Computed values

compound  symmetry  case  method  remark  B0 [GPa]  measured
mercury indium sulfide (HgIn2S4)  I-4, No. 82  -  SevenNet-0+D3(BJ) (machine-learned potential)  -  32  -
Mg-Zn compound Mg5Zn  Amm2, No. 38  -  GGA-PBEsol  -  41  -
potassium lead iodide (K2PbI4)  Imma, No. 74  -  r²SCAN  -  16  -
Ge2SnSeTe2  Immm, No. 71  -  PET-OMat-S (machine-learned potential)  -  45  -
Cr-Co compound CrCo3  I4/mmm, No. 139  -  MEAM (force field)  -  194  -
Ir3Co4Ru  Cm  -  PET-OMat-S (machine-learned potential)  -  202  -
Mg-Rh-In compound MgRh4In3  Cmmm, No. 65  -  PET-OMAD-S (machine-learned potential)  -  149  -
yttrium lutetium antimonide (YLuSb)  P4/nmm, No. 129  on the lattice of YScSb  GGA-PBEsol  -  89  -
Ca3N2  R-3c  -  GGA-PBEsol  -  77  -
CoRhNi4Zn2C2  I4/mmm  -  PET-OMat-S (machine-learned potential)  -  201  -
strontium lanthanum tantalum oxide (SrLa2TaO6)  R-3, No. 148  -  SevenNet-l3i5 (machine-learned potential)  -  80  -
GaIn3N3Sb  Amm2, No. 38  -  r²SCAN  -  90  -
zirconium ruthenium iron silicide (ZrRuFeSi)  F-43m, No. 216  -  optPBE-vdW  -  202  -
Ta15Ru  Pm-3m  -  PET-OMAD-S (machine-learned potential)  -  185  -
SrAgSb  P-6m2  -  PET-MAD-S 1.6 (machine-learned potential)  -  43  -
thallium zinc tin selenide (Tl2ZnSnSe4)  I-42m, No. 121  -  GGA-PBEsol  -  31  -
Tl2PBi  I-42d, No. 122  -  PET-OMAD-S (machine-learned potential)  -  38  -
beryllium germanide (Be2Ge)  Fm-3m, No. 225  -  SevenNet-0 (machine-learned potential)  -  89  -
Mg-Sc-Bi compound MgScBi  P4/nmm, No. 129  -  r²SCAN  -  46  -
zinc copper selenide (Zn3CuSe4)  P-43m, No. 215  -  GGA-PBEsol  -  67  -
Hf3TiC2S2  P-3m1  P-3m1 order with 20% unlike pairs  PET-MAD-S 1.6 (machine-learned potential)  -  160  -
Hf-Pd-Ni-Al compound HfPdNiAl  F-43m, No. 216  -  MACE-MPA-0 (machine-learned potential)  -  149  -
lanthanum platinum germanide (LaPt3Ge)  P4mm, No. 99  -  GGA-PBEsol  -  148  -
pyrite-type PbO2  Pa-3, No. 205  -  PET-OMat-S (machine-learned potential)  -  129  PbO2 (P42/mnm): bulk modulus 170 GPa
silver thallium oxide (AgTlO2)  R-3m, No. 166  -  SevenNet-l3i5 (machine-learned potential)  -  93  -
Cd6S2SeTe3  C2/m, No. 12  -  PET-OMat-S (machine-learned potential)  -  54  -
sodium lanthanum hafnium oxide (NaLaHf2O6)  P4/mmm, No. 123  -  MACE-MPA-0 (machine-learned potential)  -  173  -
molybdenum palladium sulfide (MoPdS4)  P21/c, No. 14  -  GGA-PBEsol  -  136  -
Li-Ta-Pt-Zn compound LiTaPtZn  F-43m, No. 216  -  N12  -  168  -
Rh-Co-In-Al compound RhCoInAl  F-43m, No. 216  -  r²SCAN  doubtful: the cells may be in different spin or electronic states, so their differences needn't come from the stated change  182  -
Rb2PdH6  Fm-3m  -  LDA+SOC  -  18  -
PtWS3Se  P3m1, No. 156  -  r²SCAN+rVV10  -  48  -